InO6RuZn2 [C2/c, no. 15]
functional: r2SCAN meta-GGA
C11: 192 GPa
C12: 113 GPa
C13: 114 GPa
C22: 252 GPa
C23: 129 GPa
C33: 298 GPa